Q: What does HSE06 give for AgCuF6 (P312)?
A: The net magnetic moment μ is 0.00 μ_B/atom.

Task: estimate the HLE16 result for BeCdSSe (R3m).
Answer: average electron effective mass 0.26 m_e

Q: What does HSEsol give for Cu2MoBr6 (R-3) (-2.4% biaxial strain in the (0001) plane)?
A: The largest single-site spin moment (m_max) is 1.711 μ_B.

Q: What does HSEsol give for BaMgAl (I4/mmm) (+1% uniaxial strain along [110])?
A: The computed E_gap is 0.00 eV.

Task: estimate the DD-RSH-CAM result for InAl2P3 (Imm2).
Answer: computed E_gap 2.28 eV

Q: What does TASK give for Ti2CoAl (F-43m) (remark: doubtful)?
A: The net magnetic moment μ is 0.51 μ_B/atom.

Task: estimate the PBEsol result for Sc6Sn2O (Fm-3m).
Answer: K0 88 GPa

Q: What does PBEsol give for LaAl (I4/mmm)?
A: The mean atomic volume is 25.9 Å³/atom.

Q: What does PET-OMat-S (machine-learned potential) give for GaAl2N3 (P-3m1) (at 4 GPa)?
A: The orientation-averaged phonon thermal conductivity at 300 K is 17.74 W/m-K, the 300 K lattice thermal conductivity (LTC) transverse to the c axis is 18.99 W/m-K, the κL along the c axis at 300 K is 15.24 W/m-K and the isotopically pure lattice thermal conductivity κ_pure at 300 K, averaged over x, y and z is 17.86 W/m-K.

Task: estimate the r2SCAN+D3(BJ) result for HfZrSe2Te2 (C2/m) (-2.4% biaxial strain in the (100) plane, other dimensions held).
Answer: mean distance to the closest neighbouring atom 2.724 Å, shortest Hf–X distance (X in the first shell) 2.651 Å and distance from hafnium to the furthest atom in its first coordination sphere 2.853 Å

Task: estimate the LDA result for ordered SrS0.25Se0.75 (Pmmm) (on the lattice of Ba4SSe3).
Answer: computed E_gap 2.03 eV

Q: What does PBEsol give for RbSrAs (P4/nmm) (remark: without LO-TO splitting)?
A: The highest optical phonon frequency at Γ is 157 cm^-1.